Computed values

Crystal; Space group; Method; Result
potassium sodium copper oxide KNa2CuO2; I4mm; r²SCAN; "mean on-site interatomic force constant (IFC) for K 32 N/m; mean on-site interatomic force constant (IFC) for Na 66 N/m; mean on-site interatomic force constant (IFC) for Cu 217 N/m; mean on-site interatomic force constant (IFC) for O 152 N/m"
teepleite (Na2[B(OH)4]Cl); -; r²SCAN; "mean on-site interatomic force constant (IFC) for Na 47 N/m; mean on-site interatomic force constant (IFC) for H 284 N/m; mean on-site interatomic force constant (IFC) for B 539 N/m; mean on-site interatomic force constant (IFC) for O 470 N/m; mean on-site interatomic force constant (IFC) for Cl 53 N/m"
intermetallic Ca6Cu2Sn7; C2/m; r²SCAN; "mean on-site interatomic force constant (IFC) for Ca 58 N/m; mean on-site interatomic force constant (IFC) for Cu 60 N/m; mean on-site interatomic force constant (IFC) for Sn 84 N/m"
strontium zinc nitride Sr2ZnN2; I4/mmm; r²SCAN; "mean on-site interatomic force constant (IFC) for Sr 101 N/m; mean on-site interatomic force constant (IFC) for Zn 230 N/m; mean on-site interatomic force constant (IFC) for N 156 N/m"
MgNiPdF6; P42nm; r2SCAN+U; "mean on-site interatomic force constant (IFC) for Mg 177 N/m; mean on-site interatomic force constant (IFC) for Ni 227 N/m; mean on-site interatomic force constant (IFC) for Pd 244 N/m; mean on-site interatomic force constant (IFC) for F 120 N/m"
3R-gallium selenide; -; r2SCAN+rVV10; "mean on-site interatomic force constant (IFC) for Ga 152 N/m; mean on-site interatomic force constant (IFC) for Se 134 N/m"
MgMnV(PO4)2F2; P-1; r2SCAN+U; "mean on-site interatomic force constant (IFC) for Mg 194 N/m; mean on-site interatomic force constant (IFC) for Mn 189 N/m; mean on-site interatomic force constant (IFC) for V 402 N/m; mean on-site interatomic force constant (IFC) for P 957 N/m; mean on-site interatomic force constant (IFC) for O 340 N/m; mean on-site interatomic force constant (IFC) for F 125 N/m"
titanium tetrafluoride (TiF4); Pnma; r2SCAN+rVV10; "mean on-site interatomic force constant (IFC) for Ti 518 N/m; mean on-site interatomic force constant (IFC) for F 156 N/m"